Crystal	Space group	Functional	Cell volume per atom [Å³ per atom]
MnCo2Ga3	P4/mmm, #123	r²SCAN	12.4